Simulation summary

rVV10 gives C5H4I2OS2 (space group C2/c) a calculated band gap of 1.69 eV. r2SCAN predicts that InBi (space group P4/nmm) ((100) biaxial strain, ε = +1.5%) has a N(E) within ~0.2 eV of E_F of 0.252 states/eV per atom, a Fermi-surface average of v_F of 5.850 10⁵ m/s, a strain energy of 1.147 meV per atom and a mean in-plane stress (negative in compression) of 0.525 GPa. EAM (force field) gives CoPd (space group Pmma) (pressurized to 20 GPa) a bulk modulus of 280 GPa. r²SCAN+D3(BJ) predicts that C23H25NO4 (space group P-1) has a first-shell H bond distance (max.) of 1.092 Å.